Simulation summary

* RbHS (space group Cmcm), (100) surface, 9.8 Å film: MS1 calculated electronic band gap 3.62 eV